- Cr3Zn2N (P4132): r²SCAN formation energy from the elements -0.27 eV/atom
- Sr3WP4 (Pbca, #61): r²SCAN formation energy from the elements -1.01 eV/atom
- ScMg2Si2 (P4/mbm, #127): r²SCAN formation energy from the elements -0.35 eV/atom
- Cu2MnHfS4 (Pc, #7): r²SCAN+rVV10 formation energy from the elements -1.03 eV/atom
- VMn7C2 (P4/mmm, #123): r²SCAN formation energy from the elements -0.12 eV/atom
- Zr3BN5 (Pnma, #62): r²SCAN formation energy from the elements -1.66 eV/atom
- Co2Au2Se5 (P2_1/m, #11): r²SCAN+rVV10 formation energy from the elements -0.20 eV/atom
- Cu3Co4O7 (P3m1): r²SCAN+U formation energy from the elements -1.05 eV/atom
- CaAgCuCl4 (Pnma, #62): r²SCAN formation energy from the elements -1.49 eV/atom
- RuCd3Sn (R-3m, #166): r²SCAN+rVV10 formation energy from the elements -0.02 eV/atom
- Y2Sc2ZrP3 (P-3m1, #164): r²SCAN+rVV10 formation energy from the elements -1.26 eV/atom
- La2MgIn (Pm-3m, #221): r²SCAN formation energy from the elements -0.39 eV/atom